- intermetallic TaHfW4 in C2/m, constrained to the TaNbW4 lattice: WC density of states within about 0.2 eV of the Fermi level 0.587 states/eV per atom